| Formula | Symmetry | Theory | Result |
|---|---|---|---|
| Li₅Mg | P6̄2m | DFT-PBE | density 0.810 g/cm³; mean distance to the nearest neighbour 3.045 Å; lattice constant a 5.276 Å; lattice constant c 5.017 Å; mean distance from Mg to its 12 nearest neighbours 3.055 Å; mean distance from Li to its 12 nearest neighbours 3.055 Å |
| BiScSb₂Se₂Te₄ | Pm | DFT-PBE | density 5.800 g/cm³; mean distance to the nearest neighbour 2.863 Å; lattice constant a 7.354 Å; lattice constant b 4.214 Å; lattice constant c 10.98 Å; β of the conventional cell 101.2 ° |